Simulation summary

| compound | symmetry | system | theory | remark | result |
|---|---|---|---|---|---|
| Be$_{2}$Zn$_{3}$S$_{4}$Se | I$\bar{4}$m2 | - | r²SCAN+D3(BJ)-ATM | - | direction-averaged optical dielectric constant 5.372; direction-averaged n(0) 2.318; refractive index difference n$_{e}$ − n$_{o}$ 0.017 |
| BaSr$_{2}$Pb$_{3}$Se$_{5}$S | P1 | - | GGA-PBEsol | - | direction-averaged optical dielectric constant 8.461; direction-averaged n(0) 2.909 |
| BaCu$_{2}$GeS$_{4}$ | P3$_{1}$21 | +1.6% biaxial strain in the (0001) plane | GGA-PBEsol | doubtful | direction-averaged optical dielectric constant 8.527; direction-averaged n(0) 2.920 |
| InScB$_{2}$N$_{4}$ | I$\bar{4}$2m | - | LDA | - | direction-averaged optical dielectric constant 7.740; direction-averaged n(0) 2.782; refractive index difference n$_{e}$ − n$_{o}$ 0.410 |